Simulation summary

free-standing (100) slab of polar orthorhombic (Pca21) ZrO₂ with 8 cation layers, polar axis: c, adsorbed H₂O: 2 per face, cell area: 26 Å²; one-shot HSE06 on r²SCAN+rVV10 orbitals and geometries (remark: not checked against measurements; sensitive to the arrangement of H; the k-mesh can miss a band edge); ionisation energy I (mean of top and bottom faces): 7.12 eV; χ (mean of both faces): 1.40 eV; calculated bandgap energy (counting any surface states): 5.72 eV
free-standing (001) slab of polar orthorhombic (Pca21) HfO₂ with 3 cation layers, polar along c, each face carrying 2 H₂O per 26 Å² cell, with 1 H⁺ fewer on the positive face and 1 more on the negative face; r²SCAN+rVV10 (remark: the same calculation in HSE06 missed its lab check; sensitive to the arrangement of H; the k-mesh can miss a band edge); IP (bulk VBM, P⁺ surface): 6.14 eV; bulk-referenced IP on the negative side of the polarization: 5.65 eV
free-standing (101) slab of tetragonal (P42/nmc) Hf₀.₅Zr₀.₅O₂ with 3 cation layers, hkl for a 3.6 × 3.6 × 5.2 Å cell, Hf/Zr planes alternating, 4 × (O → 2 F) per face per 45 Å²; HSE06 on r²SCAN+rVV10 geometries (remark: not checked against measurements; the film left that phase as it relaxed, and what it became depends on the search; the phase may yet survive in DFT; the k-mesh can miss a band edge); ionization energy of the surface with the higher vacuum level: 10.32 eV; surface ionization potential on the side where the vacuum level lies lower: 9.36 eV; electron affinity of the surface with the higher vacuum level: 4.57 eV; χ (surface with lower E_vac): 3.61 eV; calculated bandgap energy (counting any surface states): 5.75 eV